Formula  Space group  Case  Method  Remark  Result
monoclinic ZrO2  P21/c  Pd on Zr's site, charge -1, spin 1/2, about C1 symmetry, nucleus: O with 2 Zr at 2.00 to 2.08 Å and 1 Pd at 2.24 Å, 2.24 Å from the atom with the most spin  DD-PBE0 on HSE06 geometries  -  isotropic part of the ¹⁷O hyperfine tensor -87.2 MHz; ¹⁷O anisotropic HFCC A_aniso (A∥ = A_iso + 2A_aniso) -19.9 MHz; ¹⁷O quadrupolar coupling constant CQ -3.00 MHz; N↑ − N↓ in the atom's Voronoi cell 0.127 electrons
hafnia  Pca21, #29  O-site C complexed with an O monovacancy (C_O–V_O), charge +1, spin 1/2, on the O site with 4 Hf at a mean 2.18 Å and the O site with 4 Hf at a mean 2.18 Å, about C1 symmetry, nucleus: O with 3 Hf at 2.02 to 2.21 Å, 2.51 Å from the atom with the most spin  hybrid DFT (HSE06)  this charge is never the stable one; the electron may be partly the host's own  isotropic part of the ¹⁷O hyperfine tensor -41.3 MHz; ¹⁷O anisotropic HFCC A_aniso (A∥ = A_iso + 2A_aniso) -12.1 MHz; ¹⁷O quadrupolar coupling constant CQ 2.00 MHz; asymmetry parameter η 0.14; N↑ − N↓ in the atom's Voronoi cell 0.077 electrons; s-projected spin magnetization within the atom's PAW sphere 0.005 electrons
beta-gallium(III) oxide  -  Ga-site Be complexed with Ga-site Mg (Be_Ga–Mg_Ga), charge -1, spin 1/2, on the Ga site with 4 O at a mean 1.84 Å and the Ga site with 6 O at a mean 2.00 Å, about C1 symmetry, nucleus: O with 1 Be at 1.73 Å, 1 Ga at 1.91 Å and 1 Mg at 2.17 Å, with the most spin  hybrid DFT (HSE06)  -  isotropic part of the ¹⁷O hyperfine tensor -56.6 MHz; ¹⁷O anisotropic HFCC A_aniso (A∥ = A_iso + 2A_aniso) -127 MHz; ¹⁷O quadrupolar coupling constant CQ -12.6 MHz; asymmetry parameter η 0.37; N↑ − N↓ in the atom's Voronoi cell 0.833 electrons; s-projected spin magnetization within the atom's PAW sphere 0.013 electrons
alpha-aluminum oxide  R-3c, #167  Al-site Si complexed with Al-site Si (Si_Al–Si_Al), charge +1, spin 1/2, about C1 symmetry, nucleus: O with 1 Si at 1.73 Å and 3 Al at 1.89 to 2.10 Å, 1.73 Å from the atom with the most spin  PBEsol on HSE06 geometries  this charge is never the stable one  isotropic part of the ¹⁷O hyperfine tensor -122 MHz; ¹⁷O anisotropic HFCC A_aniso (A∥ = A_iso + 2A_aniso) -8.55 MHz; N↑ − N↓ in the atom's Voronoi cell 0.063 electrons
zircon-type hafnium silicate  -  Hf-site Ni (Ni_Hf), charge -1, spin 3/2, about Cs symmetry, nucleus: O with 1 Si at 1.62 Å, 1 Hf at 2.10 Å and 1 Ni at 2.13 Å, 2.13 Å from the atom with the most spin, mean of 2 alike  hybrid DFT (HSE06)  -  isotropic part of the ¹⁷O hyperfine tensor -18.2 MHz; ¹⁷O anisotropic HFCC A_aniso (A∥ = A_iso + 2A_aniso) -9.90 MHz; ¹⁷O quadrupolar coupling constant CQ 4.25 MHz; asymmetry parameter η 0.25; N↑ − N↓ in the atom's Voronoi cell 0.161 electrons; s-projected spin magnetization within the atom's PAW sphere 0.008 electrons
HZO  Pc, #7  Hf-site Rh (Rh_Hf), polar orthorhombic phase, Hf and Zr in alternate (001) planes, charge +1, spin 1, about C1 symmetry, nucleus: O with 1 Rh at 1.96 Å and 2 Zr at 2.06 to 2.21 Å, 1.96 Å from the atom with the most spin  PBEsol on HSE06 geometries  -  isotropic part of the ¹⁷O hyperfine tensor -5.71 MHz; ¹⁷O anisotropic HFCC A_aniso (A∥ = A_iso + 2A_aniso) -4.95 MHz; ¹⁷O quadrupolar coupling constant CQ -6.71 MHz; N↑ − N↓ in the atom's Voronoi cell 0.055 electrons
B1 magnesium oxide  -  Mg-site Ga complexed with Mg-site Sc (Ga_Mg–Sc_Mg), charge +1, spin 1/2, about C2v symmetry, nucleus: O with 4 Mg at 2.02 to 2.14 Å and 1 Sc at 2.10 Å, 2.36 Å from the atom with the most spin, mean of 2 alike  DD-PBE0 on HSE06 geometries  this charge is never the stable one  isotropic part of the ¹⁷O hyperfine tensor -130 MHz; ¹⁷O anisotropic HFCC A_aniso (A∥ = A_iso + 2A_aniso) -13.7 MHz; ¹⁷O quadrupolar coupling constant CQ 0.36 MHz; N↑ − N↓ in the atom's Voronoi cell 0.098 electrons
cassiterite (tin dioxide)  -  O-site C (C_O), charge +3, spin 1/2, about C1 symmetry, nucleus: O with 3 Sn at 2.03 to 2.12 Å, 2.75 Å from the atom with the most spin  hybrid DFT (HSE06)  this charge is never the stable one; a lower, rearranged state exists  isotropic part of the ¹⁷O hyperfine tensor -25.6 MHz; ¹⁷O anisotropic HFCC A_aniso (A∥ = A_iso + 2A_aniso) -9.37 MHz; ¹⁷O quadrupolar coupling constant CQ 6.43 MHz; asymmetry parameter η 0.47; N↑ − N↓ in the atom's Voronoi cell 0.056 electrons; s-projected spin magnetization within the atom's PAW sphere 0.003 electrons
alpha-quartz germania  P3121, #152  O-site F complexed with an O monovacancy (F_O–V_O), charge 0, spin 1/2, about C1 symmetry, nucleus: O with 2 Ge at 1.74 to 1.78 Å, 4.13 Å from the atom with the most spin  DD-PBE0 on HSE06 geometries  this charge is never the stable one  isotropic part of the ¹⁷O hyperfine tensor -59.8 MHz; ¹⁷O anisotropic HFCC A_aniso (A∥ = A_iso + 2A_aniso) -12.1 MHz; ¹⁷O quadrupolar coupling constant CQ -7.23 MHz; N↑ − N↓ in the atom's Voronoi cell 0.069 electrons
alpha-quartz SiO2  P3221  F on O's site next to Zr on Si's site, charge 0, spin 1/2, about C1 symmetry, nucleus: O with 2 Si at 1.61 to 1.62 Å, 3.68 Å from the atom with the most spin  PBEsol on HSE06 geometries  this charge is never the stable one  isotropic part of the ¹⁷O hyperfine tensor -39.5 MHz; ¹⁷O anisotropic HFCC A_aniso (A∥ = A_iso + 2A_aniso) -6.25 MHz; ¹⁷O quadrupolar coupling constant CQ -5.22 MHz; N↑ − N↓ in the atom's Voronoi cell 0.056 electrons